{"compound": "W₄C₃", "space_group": "R3̄m, no. 166", "method": "DFT-PBEsol", "ΔEf [eV per atom]": 0.1}